Simulation summary

[harmonic transition-state theory on RPBE//rev-vdW-DF2] reaction tmeda* → CH3N(CH3)CH2CHN(CH3)CH3* + H* on Al/Ni-terminated NiAl(110), tmeda: tetramethylethylenediamine (remark: the reactant is unbound in this method, so this means little): base-10 logarithm of the forward reaction rate constant in s⁻¹ at 200 °C = 0.5, base-10 logarithm of the forward reaction rate constant in s⁻¹ at 300 °C = 2.7, base-10 logarithm of the forward reaction rate constant in s⁻¹ at 400 °C = 4.3
[HSE] 4H-SiC (P63mc), interstitial B, 4H polytype, charge +2, spin 1/2, about C3v symmetry, nucleus: Si with 4 C at 1.87 to 2.02 Å, 3.67 Å from the atom with the most spin, mean of 3 alike (remark: the isotropic part lacks core polarization): isotropic part of the ²⁹Si hyperfine tensor = -22.1 MHz, ²⁹Si dipolar hyperfine coupling T (A∥ = a_iso + 2T) = -2.46 MHz
[ωB97X-D3(BJ)] gaseous MoSF4, name: tetrafluorosulfidomolybdenum: d(Mo–S) = 2.044 Å, distance between the central Mo atom and a coordinating F atom = 1.837 Å, smallest angle subtended at molybdenum by two bonded fluorine atoms = 86 deg, maximum bond angle θ(F-Mo-F) = 149 deg, bond angle ∠(F–Mo–S) = 106 deg
[LAK on r²SCAN geometries] amorphous InGaZnO4 (cooled at 270 K/ps), O atom (bonded to 2 In and 1 Zn; 3.21 Å from the defect) at an O vacancy (charge +2; the missing O was bonded to 2 In and 1 Ga; nearest metals Ga at 2.1 Å, In at 2.4 Å, In at 2.8 Å, Ga at 3.5 Å and In at 3.8 Å) (remark: such values missed their lab check; a learned potential made the glass; includes a lasting rearrangement of the glass; the sign means little, as η is near 1): ¹⁷O QCC (C_Q) = 5.02 MHz
[r²SCAN on HSE06 geometries] GaP, phosphorus vacancy defect, charge -2, spin 1/2, about C2 symmetry, nucleus: P with 4 Ga at 2.36 to 2.39 Å, 6.39 Å from the atom with the most spin, mean of 2 alike (remark: this charge is never the stable one): net unpaired spin inside the atomic Voronoi polyhedron = 0.015 electrons
[r²SCAN-D4//PBE0-D3(BJ)] the gas-phase reaction P(NEt2)3 → P(NHEt)(NEt2)2 + C2H4 (remark: not checked against measurements): ΔH^‡(298 K), single step = 272.8 kJ mol⁻¹
[r²SCAN] AlN (P63mc), Y on Al's site at the inversion domain boundary of the type IDB* on (10-10), charge 0 (remark: not checked against measurements): E_seg at the site nearest the fault plane, negative for binding = -0.055 eV
[B2GP-PLYP-D3(BJ)//ωB97X-D3(BJ)] gaseous Rh(PF3)2⁺, singlet, cation of: bis(trifluorophosphine)rhodium: singlet-to-triplet electronic energy change = 0.75 eV